Simulation summary

We ran RPBE ΔSCF on r²SCAN+rVV10 geometries on a surface Ti atom (bonded to 3 O, and to O and C of the adsorbate; 0.7 Å above the adsorbate-free surface's top heavy atom) beside intact adsorbed benzaldehyde on TiN(111), with a full layer of O in the places of the next N, and H on one O in three (coverage 1.08 per nm²) (remark: its lab check passed, but had no case like this; an idealized termination; its calibration, in a metal, may not carry over; a bond of the surface opens) and found that its core-level Ti 2p3/2 binding energy (from the Fermi level, calibrated to one measured line) is 455.34 eV.

When a surface Ti atom (bonded to H and 8 Si; 0.1 Å below the adsorbate-free surface's top heavy atom) beside reacted HCl (split into Cl (on Ti) and H (on Si and Ti)) on clean (001)-oriented C54 TiSi2 surface (coverage 0.64 × 10¹⁴ cm⁻²) is calculated with PBEsol ΔSCF on r²SCAN+rVV10 geometries (remark: its lab check passed, but had no case like this; the thin slab distorts; the surface is metastable, as it has a lower form; includes a rearrangement of the slab; its calibration, in a metal, may not carry over; other products may be lower), the core-level Ti 2p3/2 binding energy (from the Fermi level, calibrated to one measured line) is 453.81 eV.

We ran LAK ΔSCF on r²SCAN geometries on an added Ti atom (bonded to 6 O at 1.80 to 2.42 Å; 2.6 Å into the amorphous HfO2 from the electrode's outer plane) at Ti on Hf's site (2.6 Å into the amorphous HfO2 from the electrode's outer plane) in a stack of TiN(001)/a-HfO2/TiN(001) MIM structure with 5.2 added oxygen atoms per nm² (remark: atoms' shifts narrowly missed their lab check; one small model of the interface; the stack has a lower, rebuilt form; a final state screened by an electron from the metal, up to 1 eV under the poorly screened one) and found that its core-level Ti 2p3/2 binding energy (from the Fermi level, calibrated to one measured line) is 457.04 eV and its core-level Ti 2p binding-energy shift (relative to the mean line inside the electrode without the defect) is 2.12 eV.